formula, space group, system, method, result
nickel aluminum germanide (NiAlGe), F-43m, -, DFT (PBEsol), average DOS within approximately ±0.2 eV of the Fermi level 0.342 states/eV per atom; average band velocity magnitude at E_F 8.937 10⁵ m/s
Y2HfGa2, -, "(100) film, about 14 Å thick (on the ordered crystal's own axes)", DFT (PBEsol), average DOS within approximately ±0.2 eV of the Fermi level 1.104 states/eV per atom